ωB97M-V//ωB97X-D3(BJ) run on gaseous MnCp(CO)2, name: dicarbonyl(cyclopentadienyl)manganese (remark: not checked against measurements; a ground state's spin is unsure) finished: adiabatic ionisation energy = 6.55 eV
ωB97M-V//ωB97X-D3(BJ) run on gaseous GaMe(hmds), name: (bis(trimethylsilyl)amido)(methyl)gallium (remark: not checked against measurements) finished: adiabatic ionisation energy = 5.45 eV
ωB97M-V//ωB97X-D3(BJ) run on gaseous Sc(iPr)Cl, name: chloro(isopropyl)scandium (remark: not checked against measurements) finished: adiabatic ionisation energy = 5.80 eV
CCSD(T)//ωB97X-D3(BJ) run on gaseous Co(CO)3(NO), name: tricarbonyl(nitrosyl)cobalt (remark: not checked against measurements; a large triples correction) finished: adiabatic ionisation energy = 8.28 eV
CCSD(T)//ωB97X-D3(BJ) run on gaseous FeF2(CO)2, name: dicarbonyldifluoroiron (remark: not checked against measurements; a ground state's spin is unsure) finished: adiabatic ionisation energy = 8.98 eV, EA_ad = 1.81 eV, VDE of the anion = 2.59 eV
ωB97M-V//ωB97X-D3(BJ) run on gaseous NbCl4(NMe3), name: tetrachloro(trimethylamine)niobium (remark: not checked against measurements) finished: adiabatic ionisation energy = 7.35 eV
CCSD(T)//ωB97X-D3(BJ) run on gaseous NbCl4(NHMe), name: tetrachloro(methylamido)niobium (remark: not checked against measurements; the ion is at best metastable) finished: adiabatic ionisation energy = 8.91 eV
B2GP-PLYP-D3(BJ)//ωB97X-D3(BJ) run on gaseous Ag(dmae), name: (2-dimethylaminoethoxo)silver (remark: not checked against measurements; the ion is at best metastable) finished: adiabatic ionisation energy = 7.25 eV